{"compound": "Bi4O4Se3", "space_group": "I4mm", "method": "r²SCAN+D4", "density [g/cm³]": 6.29, "energy above competing phases [meV/atom]": 385, "states at Fermi level [per eV per atom]": 0.36}
{"compound": "FeZrF7", "space_group": "P21", "method": "r²SCAN+U+rVV10", "density [g/cm³]": 4.08, "energy above competing phases [meV/atom]": 22}
{"compound": "monoclinic NiCu3Si4O12", "space_group": "P2/m", "method": "r²SCAN+U", "density [g/cm³]": 3.97, "energy above competing phases [meV/atom]": 46}
{"compound": "monoclinic CrAlGeSe5", "space_group": "P2_1/c", "method": "r²SCAN+rVV10", "density [g/cm³]": 4.36, "energy above competing phases [meV/atom]": 19, "cohesive energy [eV/atom]": 3.81}
{"compound": "triclinic WCuF8", "space_group": "P-1", "method": "r²SCAN+rVV10", "density [g/cm³]": 5.12, "energy above competing phases [meV/atom]": 14, "cohesive energy [eV/atom]": 4.54}
{"compound": "triclinic CuSe2 (copper diselenide)", "space_group": "P1", "method": "r²SCAN+rVV10", "density [g/cm³]": 5.34, "energy above competing phases [meV/atom]": 146, "cohesive energy [eV/atom]": 3.18}
{"compound": "rhombohedral GaZnN2", "space_group": "R-3m", "method": "r2SCAN", "density [g/cm³]": 5.62, "energy above competing phases [meV/atom]": 310, "cohesive energy [eV/atom]": 3.50}
{"compound": "monoclinic CrMn2SbS6", "space_group": "C2/c", "method": "r²SCAN+rVV10", "density [g/cm³]": 3.89, "energy above competing phases [meV/atom]": 42, "cohesive energy [eV/atom]": 3.97, "states at Fermi level [per eV per atom]": 0.08}
{"compound": "monoclinic ZrSc2Y2P3", "space_group": "C2/m", "method": "r²SCAN+rVV10", "density [g/cm³]": 4.34, "cohesive energy [eV/atom]": 5.37, "states at Fermi level [per eV per atom]": 0.52}
{"compound": "monoclinic B2O2S", "space_group": "P2_1/m", "method": "r²SCAN+rVV10", "density [g/cm³]": 2.04, "energy above competing phases [meV/atom]": 41, "cohesive energy [eV/atom]": 6.12}
{"compound": "Li2C2O4·10H2O", "space_group": "P-1", "method": "r²SCAN+rVV10", "density [g/cm³]": 1.62, "energy above competing phases [meV/atom]": 36, "cohesive energy [eV/atom]": 3.96}
{"compound": "rhombohedral TaLiO2", "space_group": "R3m", "method": "r2SCAN", "density [g/cm³]": 9.52, "cohesive energy [eV/atom]": 6.36}
{"compound": "monoclinic IrZrYO6", "space_group": "P2_1/c", "method": "r2SCAN", "density [g/cm³]": 7.27, "energy above competing phases [meV/atom]": 26, "cohesive energy [eV/atom]": 6.41}
{"compound": "orthorhombic Sr2MgO6S", "space_group": "Cmme", "method": "r2SCAN", "density [g/cm³]": 4.19, "energy above competing phases [meV/atom]": 79, "cohesive energy [eV/atom]": 5.09}
{"compound": "monoclinic Be2Zn2Se3S", "space_group": "C2", "method": "r2SCAN", "density [g/cm³]": 4.57, "energy above competing phases [meV/atom]": 36, "cohesive energy [eV/atom]": 3.56}
{"compound": "rhombohedral Hf25Te52", "space_group": "R-3", "method": "rev-vdW-DF2", "density [g/cm³]": 7.80, "energy above competing phases [meV/atom]": 30, "states at Fermi level [per eV per atom]": 0.29}
{"compound": "orthorhombic RuTeS", "space_group": "Pnma", "method": "r²SCAN+rVV10", "density [g/cm³]": 7.18, "energy above competing phases [meV/atom]": 216, "cohesive energy [eV/atom]": 4.45}
{"compound": "orthorhombic AuTlSe", "space_group": "Pnma", "method": "optB86b-vdW", "density [g/cm³]": 9.88, "energy above competing phases [meV/atom]": 11}
{"compound": "triclinic CrBiBPTe6", "space_group": "P1", "method": "r²SCAN+rVV10", "density [g/cm³]": 6.11, "energy above competing phases [meV/atom]": 100, "cohesive energy [eV/atom]": 3.30}
{"compound": "triclinic Pt2CoMo", "space_group": "P-1", "method": "r2SCAN", "density [g/cm³]": 16.07, "energy above competing phases [meV/atom]": 30, "cohesive energy [eV/atom]": 5.69, "states at Fermi level [per eV per atom]": 0.60}
{"compound": "triclinic Sc3O5", "space_group": "P1", "method": "r2SCAN", "density [g/cm³]": 3.65, "energy above competing phases [meV/atom]": 98, "cohesive energy [eV/atom]": 6.81}
{"compound": "orthorhombic RhScNiO5", "space_group": "Pbam", "method": "r²SCAN+U", "density [g/cm³]": 5.72, "energy above competing phases [meV/atom]": 115, "states at Fermi level [per eV per atom]": 0.16}
{"compound": "ZnSbCl7", "space_group": "P-1", "method": "r²SCAN+rVV10", "density [g/cm³]": 3.22, "energy above competing phases [meV/atom]": -1, "cohesive energy [eV/atom]": 2.60}
{"compound": "BaY2Te4", "space_group": "Cm", "method": "r²SCAN+rVV10", "density [g/cm³]": 5.03, "energy above competing phases [meV/atom]": 65, "cohesive energy [eV/atom]": 4.77}